DFT results

r²SCAN run on non-crystalline In–Ga–Zn oxide with [In]:[Ga]:[Zn] = 1:3:6, O atom (bonded to 2 In and 2 Zn; 2.52 Å from the defect) at an O vacancy holding two H (charge 0; as two H on metals; the missing O was bonded to 1 Ga and 3 Zn; nearest metals Ga at 1.6 Å, Zn at 2.1 Å, Zn at 2.2 Å, Zn at 2.7 Å and Zn at 3.4 Å) (remark: such values missed their lab check; a learned potential made the glass) finished: quadrupole coupling C_Q of ¹⁷O = -1.78 MHz, field-gradient asymmetry η = 0.86
r²SCAN run on Ga2O3 with an amorphous structure, O atom (bonded to 3 Ga; 3.75 Å from the defect) at an O vacancy with one H 3.0 Å away (charge -1; as H on metal; the missing O was bonded to 3 Ga; the metals nearest to the vacant site are Ga at 1.5 Å, Ga at 1.8 Å, Ga at 2.3 Å, Ga at 3.2 Å and Ga at 3.5 Å) (remark: such values missed their lab check; a learned potential made the glass; metals trap two of the electrons) finished: quadrupole coupling C_Q of ¹⁷O = 5.22 MHz, field-gradient asymmetry η = 0.52
r²SCAN run on amorphous Ga-Zn oxide (Ga:Zn = 5:1), O atom (bonded to 1 Ga and 2 Zn; 2.72 Å from the defect) at an O vacancy with one H 2.9 Å away (charge -1; as H on metal; the missing O was bonded to 3 Ga; the metals nearest to the vacant site are Ga at 1.5 Å, Ga at 1.6 Å, Ga at 2.1 Å, Ga at 3.1 Å and Ga at 3.5 Å) (remark: such values missed their lab check; a learned potential made the glass; metals trap two of the electrons) finished: quadrupole coupling C_Q of ¹⁷O = 5.45 MHz, field-gradient asymmetry η = 0.35
r²SCAN run on amorphous In-Ga-Zn oxide (In:Ga:Zn = 1:3:2), O atom (bonded to 2 Ga and 1 Zn; 2.81 Å from the defect) at interstitial H (charge +1; as a hydroxyl; nearest metals Zn at 2.4 Å, In at 2.5 Å, Zn at 2.6 Å, Ga at 2.8 Å and Zn at 3.5 Å) (remark: such values missed their lab check; a learned potential made the glass) finished: quadrupole coupling C_Q of ¹⁷O = 5.50 MHz, field-gradient asymmetry η = 0.05
LAK on r2SCAN geometries run on non-crystalline In–Ga–Zn oxide with [In]:[Ga]:[Zn] = 3:2:1, O atom (bonded to 3 In and 1 Zn; 3.96 Å from the defect) at interstitial H (charge +1; as a hydroxyl; nearest metals In at 2.5 Å, Zn at 2.5 Å, Zn at 2.8 Å, In at 2.9 Å and In at 3.0 Å) (remark: such values missed their lab check; a learned potential made the glass) finished: quadrupole coupling C_Q of ¹⁷O = -1.38 MHz
r²SCAN run on amorphous gallium-zinc oxide (2:1 Ga:Zn), O atom (of a hydroxyl; neighbours Ga at 1.87 Å (which has 4 O), Zn at 2.06 Å (4 O), Ga at 2.32 Å (6 O); H at 0.979 Å; 0.98 Å from the defect) at an O vacancy holding two H (charge +2; as one H on metal and a hydroxyl; the missing O was bonded to 2 Ga and 1 Zn; nearest metals Ga at 1.7 Å, Zn at 2.0 Å, Ga at 2.5 Å, Zn at 2.9 Å and Ga at 3.1 Å) (remark: such values missed their lab check; a learned potential made the glass; includes a lasting rearrangement of the glass) finished: quadrupole coupling C_Q of ¹⁷O = -5.71 MHz, field-gradient asymmetry η = 0.39
r²SCAN run on non-crystalline In–Ga–Zn oxide with [In]:[Ga]:[Zn] = 1:4:1, O atom (bonded to 2 In and 1 Ga at 1.83 to 2.15 Å), pristine, quenched model 8 (remark: such values missed their lab check; a learned potential made the glass) finished: quadrupole coupling C_Q of ¹⁷O = 4.84 MHz, field-gradient asymmetry η = 0.54
r²SCAN run on amorphous InGaZnO4, O atom (bonded to 1 In, 1 Ga and 1 Zn; 2.68 Å from the defect) at interstitial H (charge +1; as a hydroxyl; nearest metals Ga at 2.5 Å, Ga at 2.5 Å, In at 2.8 Å, In at 2.8 Å and Ga at 3.2 Å) (remark: such values missed their lab check; a learned potential made the glass; includes a lasting rearrangement of the glass; the sign means little, as η is near 1) finished: quadrupole coupling C_Q of ¹⁷O = -4.91 MHz, field-gradient asymmetry η = 0.91